Simulation summary

Gd2GaAlO6 (R-3) | PBE | total magnetic moment per atom 1.40 Bohr magnetons per atom
Fe9PtPd2 (P4/mmm, #123) | PBEsol | total magnetic moment per atom 2.09 Bohr magnetons per atom